{"formula": "tetragonal MgAg2Sn", "sg": "P4/mmm, No. 123", "case": "Sn-site Pb (Pb_Sn), 1 of 8 replaced", "xc": "r2SCAN+SOC", "remark": "doubtful: it includes the strain energy of another functional's geometry", "substitution energy [eV]": 0.2}
{"formula": "tetragonal Sc4TiIn5", "sg": "P4/mmm, No. 123", "case": "(110) face, d_slab = 6.6 Å", "xc": "HISS", "remark": "doubtful: it includes the strain energy of another functional's geometry", "surface energy [J/m2]": 1.2}
{"formula": "tetragonal Cd2SPo", "sg": "I-42d, No. 122", "xc": "r2SCAN", "theoretical widest gap near the Fermi level [eV]": 0.398, "theoretical gap between filled and empty levels [eV]": 0.398}
{"formula": "tetragonal Mg7CuO8", "sg": "P4/mmm, No. 123", "case": "neutral Mg vacancy defect (Vac_Mg) (site 3 of 4), 32 atoms per supercell, pure elements as reference", "xc": "r2SCAN", "remark": "doubtful: a missing or small moment may come from starting with too little spin, or none", "formation energy [eV]": 7.2}
{"formula": "Sc2Pt3Sn", "sg": "P-3m1", "case": "(10-10) surface, 4.0 Å film", "xc": "r2SCAN+SOC", "work function [eV]": 3.8}
{"formula": "tetragonal Cs2OsCl5Br", "sg": "I4mm, No. 107", "xc": "PBEsol", "bulk modulus [GPa]": 12}
{"formula": "monoclinic ordered Hf1.5Zr1.5ZnO", "sg": "Cm, No. 8", "xc": "vdW-DF3-opt2", "density of states within about 0.4 eV of the Fermi level [states/eV per atom]": 0.672, "energy of mixing from Zr3ZnO and Hf3ZnO in the Cmcm structure [meV/atom]": 0.736}
{"formula": "cubic Sc6ZrS8", "sg": "Fm-3m, No. 225", "case": "S-site Cl (Cl_S) (6-fold site), 1 of 32 replaced", "xc": "SCAN+rVV10", "density of states within about 0.4 eV of the Fermi level [states/eV per atom]": 0.489}
{"formula": "orthorhombic La3NiSi3", "sg": "Imm2, No. 44", "case": "(010) face, d_slab = 6.5 Å", "xc": "PBEsol", "work function [eV]": 3.6}
{"formula": "MgAg2Cu", "sg": "I4/mmm", "case": "(100) surface, 10.0 Å film", "xc": "LDA", "density of states within about 0.2 eV of the Fermi level [states/eV per atom]": 0.359}
{"formula": "Al4Hf2ZrC6", "sg": "R3m", "case": "N substituting for C (site 2 of 6), 1 in 24", "xc": "r2SCAN", "substitution energy [eV]": -3.4}
{"formula": "tetragonal Co4CuAl5", "sg": "P4/mmm, No. 123", "xc": "r2SCAN+rVV10", "theoretical band gap [eV]": 0.0}
{"formula": "Pd3AuBi6Sb2", "sg": "R-3", "case": "Zn substituting for Au, 1 in 4", "xc": "PBEsol", "density of states within about 0.4 eV of the Fermi level [states/eV per atom]": 0.448}
{"formula": "monoclinic TiTa2C2", "sg": "C2/c, No. 15", "xc": "HSE06", "theoretical band gap [eV]": 0.0}
{"formula": "hexagonal MgTi4InN2", "sg": "P-6m2, No. 187", "case": "N-site F (F_N), 1 of 8 replaced", "xc": "PBEsol", "density of states within about 0.4 eV of the Fermi level [states/eV per atom]": 0.606}
{"formula": "orthorhombic Sr4Pt3P", "sg": "Pmm2, No. 25", "xc": "r2SCAN", "density of states within about 0.4 eV of the Fermi level [states/eV per atom]": 0.289}